Computed values

Formula  Symmetry  Theory  Volume [A^3/atom]
SrCaFe4As4  Cmmm  MACE-MPA-0 (machine-learned potential)  17.4